Computed values

VCu4ZnAl2 in P4/mmm by DFT-r2SCAN -> V/N 13 Å3/atom